Simulation summary

When BiPdBa in P6$_3$/mmc is calculated with r2SCAN+rVV10 (remark: metallic, and in good metals electrons carry most of the heat), the bulk/shear modulus ratio is 2.88, the compressional wave velocity is 3.06 km/s, the transverse speed of sound is 1.49 km/s, the Debye sound velocity v$_D$ is 1.67 km/s, the T$_{Debye}$ is 158 K and the minimum lattice thermal conductivity is 0.34 W/mK. When Rh$_7$Y$_3$P$_4$ in C2/m is calculated with DFT (r2SCAN) (remark: metallic, and in good metals electrons carry most of the heat), the bulk/shear modulus ratio is 2.20, the compressional wave velocity is 5.79 km/s, the transverse speed of sound is 3.08 km/s, the Debye sound velocity v$_D$ is 3.44 km/s, the T$_{Debye}$ is 409 K and the minimum lattice thermal conductivity is 1.1 W/mK. We ran r2SCAN+rVV10 on CuSeO4·5H2O in P-1 and found that its bulk/shear modulus ratio is 2.42, its compressional wave velocity is 4.68 km/s, its transverse speed of sound is 2.42 km/s, its Debye sound velocity v$_D$ is 2.71 km/s, its T$_{Debye}$ is 392 K and its minimum lattice thermal conductivity is 1.3 W/mK. We ran DFT (r2SCAN) on AlGa$_2$Sc$_6$ in Immm (remark: metallic, and in good metals electrons carry most of the heat) and found that its bulk/shear modulus ratio is 1.45, its compressional wave velocity is 6.14 km/s, its transverse speed of sound is 3.68 km/s, its Debye sound velocity v$_D$ is 4.07 km/s, its T$_{Debye}$ is 435 K and its minimum lattice thermal conductivity is 0.97 W/mK.